Calculated properties

Within r²SCAN, Ag2Ta4O11 [C2/c] is found to have an enthalpy of formation of -2.56 eV/atom.
Rh12GaSb11Se12 [P3, no. 143] was studied in r²SCAN+rVV10, where its enthalpy of formation equals -0.61 eV/atom.
Within HSE, WZnO4 [F-43m, no. 216] is found to have an enthalpy of formation of -1.98 eV/atom. Experiment gives WZnO4 (P2/c) a formation enthalpy of -1235 kJ/mol, or -2.134 eV/atom (298 K).
ordered Hg0.5Cd0.25Zn0.25S [P2, no. 3] was studied in HSEsol, where its enthalpy of formation equals -0.55 eV/atom.
Within r²SCAN+rVV10, ordered Hg0.5Zn0.5GaAsSe [Pm, no. 6] is found to have an enthalpy of formation of -0.48 eV/atom.
Within r²SCAN, Zn3La5P3O5Br2 [P4/nmm, no. 129] is found to have an enthalpy of formation of -2.49 eV/atom.
Within HSE, LaOSe [I4/mmm, no. 139] is found to have an enthalpy of formation of -2.72 eV/atom.
Pt2Ni3 [P-1, no. 2] was studied in r²SCAN, where its enthalpy of formation equals -0.08 eV/atom.
Within r²SCAN, Au4Ge3P5 [P1] is found to have an enthalpy of formation of -0.15 eV/atom.
BeNaAs [P4/nmm, no. 129] was studied in r²SCAN, where its enthalpy of formation equals -0.51 eV/atom.
Within r²SCAN+rVV10, MgSr2O2Te [P4/mmm, no. 123] is found to have an enthalpy of formation of -2.62 eV/atom.
ordered AlSb0.5As0.5 [Pmn2_1, no. 31] was studied in r²SCAN+rVV10, where its enthalpy of formation equals -0.38 eV/atom.
Within HSE, AlLaSr2O5 [Pbcm, no. 57] is found to have an enthalpy of formation of -3.13 eV/atom.
Ga2CuMg [Cmcm, no. 63] was studied in r²SCAN, where its enthalpy of formation equals -0.19 eV/atom.
Within r²SCAN, Ta2Sn3Zn2O13 [P-1, no. 2] is found to have an enthalpy of formation of -2.21 eV/atom.
Within r²SCAN, Al2TaB4 [R-3m, no. 166] is found to have an enthalpy of formation of -0.26 eV/atom.
paramontroseite VO2 [Pnma] was studied in r²SCAN, where its enthalpy of formation equals -2.56 eV/atom. As measured, V2O4 (P21/c) has a formation enthalpy of -342 kcal/mol (298 K).
Nb2SiS6 [P-3m1, no. 164] was studied in r²SCAN+rVV10, where its enthalpy of formation equals -1.03 eV/atom.
NaLiS3 [P-1] was studied in r²SCAN, where its enthalpy of formation equals -0.83 eV/atom.
Hf6N [R-3, no. 148] was studied in r²SCAN, where its enthalpy of formation equals -0.61 eV/atom.
Ag3LiO4 [P2_1/c, no. 14] was studied in r²SCAN, where its enthalpy of formation equals -0.51 eV/atom.
Within r²SCAN, Li3Ca3Pr3Mg17Zn3 [R3m] is found to have an enthalpy of formation of -0.12 eV/atom.
Ga15Al16Si2As31 [R3m] was studied in HSEsol, where its enthalpy of formation equals -0.48 eV/atom.
Nb3Ag2O7F3 [Cc, no. 9] was studied in r²SCAN+rVV10, where its enthalpy of formation equals -2.52 eV/atom.
Within r²SCAN, Th2S3F2 [Ia-3d, no. 230] is found to have an enthalpy of formation of -2.97 eV/atom.
Within r²SCAN, CuSbSe [Pmn2_1, no. 31] is found to have an enthalpy of formation of -0.11 eV/atom.
Pt5Ir3P3 [R3m, no. 160] was studied in r²SCAN, where its enthalpy of formation equals -0.32 eV/atom.
Within HSE, ZnGe2O5 [Cmcm] is found to have an enthalpy of formation of -1.58 eV/atom.
Within r²SCAN+rVV10, Sc7Pb2N6 [P6_3/mmc, no. 194] is found to have an enthalpy of formation of -1.82 eV/atom.
Within r²SCAN, ordered Sr0.5Ca0.5ZnO2 [P2_1/m, no. 11] is found to have an enthalpy of formation of -2.35 eV/atom.
Within r²SCAN+rVV10, HgSn10As30 [R-3m] is found to have an enthalpy of formation of -0.02 eV/atom.
Within r²SCAN, BiZr31O64 [Amm2] is found to have an enthalpy of formation of -3.63 eV/atom.